Task: estimate the r²SCAN+rVV10 result for the band of the rock of CH3 bonded to Si (mixed with the antisymmetric Si-C stretch of CH3 bonded to Si; the 2nd highest in wavenumber of 3 such; 2 modes per cell) at the reacting site before the step O-SiMe3* + Si2Cl6 → O-Si(SiCl3)Cl2* + SiMe3Cl (earlier: SiMe3(NMe2) binds at O-H and loses NMe2 as HNMe2; SiCl3 = trichlorosilyl) on SiO2(101) (α-cristobalite, 4.9 single silanols/nm²) (computational cell 1.6 nm² in area) (remark: such values missed their lab check in r2SCAN+rVV10).
Answer: harmonic wave number of the lowest-energy mode in the band 758 1/cm and position of the band's highest-lying mode in the harmonic approximation 768 1/cm